DFT results

inverse spinel nickel ferrite (No. 74) was studied in r2SCAN+U, where its cell volume per atom equals 10.4 A^3/atom.
The (131) surface of SmNiSi3 (No. 65) (no spin) was studied in r²SCAN, where its vacuum work function equals 3.90 eV.
Within r2SCAN+rVV10, a hydrogen interstitial (H_i) in zinc-blende indium phosphide (No. 216) (remark: may include the filling of a band) is found to have an E_bind (single H interstitial) of -1.66 eV.
Within HSE06, Cu2GaS3 (No. 9) is found to have an E_f of -0.52 eV/atom.
Co3Pd4 (C2/m) was studied in r²SCAN, where its rigidity modulus equals 63 GPa and its elastic modulus equals 169 GPa.
Within r2SCAN+rVV10, Mo3N2 (No. 70) is found to have a cell volume per atom of 11.1 A^3/atom.
Within r2SCAN+rVV10, Au2BiSb3 (No. 148) is found to have an E_f of -0.04 eV/atom.
spinel cadmium ferrite (No. 227) was studied in r2SCAN+U, where its rigidity modulus equals 51 GPa and its elastic modulus equals 139 GPa.
Within r²SCAN, the (01-12) surface of SrBiO3 (No. 146) is found to have a surface energy γ of 0.56 J/m^2.
α-gallium phosphate (No. 152) was studied in r2SCAN+rVV10, where its ρ_calc equals 3.67 g cm⁻³, its formation energy with respect to competing phases equals -47 meV atom⁻¹ and its E_coh per atom equals 5.31 eV/atom. Measurements on GaPO4 (P3121) find a density of 3570 kg/m³.
Within TASK, spinel Y2CdS4 (No. 227) is found to have a computed smallest vertical gap minus fundamental gap at the TASK level of 0.00 eV.
A fluorine interstitial (F_i) in low-temperature orthorhombic La2NiO4 was studied in r2SCAN+U, where its E_bind (single F interstitial) equals 3.08 eV, its volume change on inserting one F atom equals -0.5 Å3 and its Δμ_tot of the cell upon incorporation of a single F atom equals 1 μ_B.
Within GGA-PBEsol, half-Heusler TiRhSn is found to have a compression modulus of 145 GPa.
Within r²SCAN, InAsTe3 (R3m) is found to have a ρ_calc of 6.14 g cm⁻³, a formation energy with respect to competing phases of 59 meV atom⁻¹ and an E_coh per atom of 2.59 eV/atom.
MnGa (No. 4) was studied in r²SCAN, where its cell volume per atom equals 14.9 A^3/atom.
Hf3Cu2 (No. 136) (no spin) was studied in r2SCAN+rVV10, where its E_f equals -0.08 eV/atom.
Within r2SCAN+U, KMnP3O9 (No. 188) is found to have a net spin moment of 0.00 μ_B/atom.
V2WO8 (No. 8) was studied in r²SCAN, where its cell volume per atom equals 13.0 A^3/atom.
The (101) surface of CoSi4 (I4/mmm) (no spin) was studied in r²SCAN, where its vacuum work function equals 4.78 eV.
Within r2SCAN+rVV10, Cu2CdSiSe2S2 (No. 5) is found to have a ρ_calc of 4.99 g cm⁻³, a formation energy with respect to competing phases of 13 meV atom⁻¹ and an E_coh per atom of 3.78 eV/atom.
The (130) surface of barium zincate (No. 63) was studied in r²SCAN (remark: with the H2O split), where its adsorption energy (E_ads) of H2O equals -1.33 eV.
Within r²SCAN, the (01-11) surface of Fe8Ga7BTe8O48 (P3) (remark: may be polar) is found to have a surface energy γ of 1.08 J/m^2.
The (001) surface of monoclinic aluminum niobate was studied in band alignment (HSE06, as a correction to r2SCAN+rVV10), where its lowest energy barrier for charge injection from rutile-phase TiO2 with the HSE06 hybrid functional equals 0.00 eV, its hole barrier Φh from rutile TiO2 at the HSE06 level equals 0.00 eV and its HSE06 electron injection barrier from rutile TiO2 at the most stable facet equals 1.73 eV.
Within r²SCAN, Au2CdIn2 (No. 194) is found to have a net spin moment of 0.00 μ_B/atom.
CdAlSbS (No. 160) was studied in r²SCAN, where its compression modulus equals 55 GPa.
Within r²SCAN, the (101) surface of Sr3Mn2O7 (I4/mmm) is found to have a surface energy γ of 1.28 J/m^2.
strontium nickelate (No. 182) was studied in r2SCAN+U, where its net spin moment equals 0.00 μ_B/atom.
Within r²SCAN, Ba3SrRu2O9 (No. 15) is found to have a compression modulus of 95 GPa.
A carbon interstitial (C_i) in Ca6Si2O (No. 14) was studied in a hydrogen-like model (on r2SCAN's band mass) (remark: a hydrogen-like estimate), where its acceptor level above the VBM equals 0.05 eV and its depth of the defect's deepest level from the nearer band edge equals 0.19 eV.
An oxygen interstitial (O_i) in zirconium digermanide (No. 63) was studied in r²SCAN (remark: sensitive to the k-mesh), where its E_bind (single O interstitial) equals 1.28 eV.
The (010) surface of VNiAl (No. 63) was studied in BEEF-vdW, on RPBE's structures, where its E_ads(H) from BEEF-vdW equals -0.18 eV, its E_ads of OH (BEEF-vdW) equals -0.69 eV and its BEEF-vdW adsorption energy of H relative to that of OH equals 0.52 eV.
Within r2SCAN+rVV10, the neutral oxygen vacancy (V_O) in BiFeO (No. 13) (O-rich) is found to have an E_f of 3.75 eV.